Simulation summary

a-HfO2 (6.7 OH/nm²), surface O atom (bonded to H and Hf, and to Hf of the adsorbate; donating an H bond to O; level with the adsorbate-free surface's top heavy atom) beside intact adsorbed HfCp(NMe2)3, surface coverage 0.84 nm⁻² by HSE06 ΔSCF on r2SCAN+rVV10 geometries (remark: its lab check passed, but had no case like this; one small patch, and a learned potential made the glass; at best metastable, as a reacted form is lower; a bond of the surface opens) => core-level O 1s binding energy (from the vacuum level of the adsorbate-free surface, calibrated to one measured line) 535.52 eV, core-level O 1s binding-energy shift (relative to the substrate's own line) 1.17 eV
a-SiO2 (4.1 OH/nm²), O atom (in C3H9O3Si; bonded to C and Si; one of 2 alike) of the adsorbed product of the step O-H* + SiPh(OMe)3 → O-Si(OMe)3* + C6H6, surface coverage 0.69 nm⁻² by HSE06 ΔSCF on r2SCAN+rVV10 geometries (remark: its lab check passed, but had no case like this; one small patch, and a learned potential made the glass; the surface is metastable, as it has a lower form; the product may have lower forms) => core-level O 1s binding energy (from the vacuum level of the adsorbate-free surface, calibrated to one measured line) 538.17 eV, core-level O 1s binding-energy shift (relative to the substrate's own line) 0.00 eV
amorphous Al2O3 with 7.2 OH per nm², surface O atom (bonded to H and 2 Al, and to Ta of the adsorbate; donating an H bond to O; 1.4 Å below the adsorbate-free surface's top heavy atom) beside intact adsorbed TaF5, coverage 0.90 per nm² by r2SCAN ΔSCF on r2SCAN+rVV10 geometries (remark: its lab check passed, but had no case like this; one small patch, and a learned potential made the glass; the surface is metastable, as it has a lower form; a bond of the surface opens) => core-level O 1s binding energy (from the vacuum level of the adsorbate-free surface, calibrated to one measured line) 536.97 eV, core-level O 1s binding-energy shift (relative to the substrate's own line) 0.94 eV, initial-state part of the O 1s shift (relative to the substrate's own line) 0.38 eV, final-state (screening) part of the O 1s shift (relative to the substrate's own line) 0.56 eV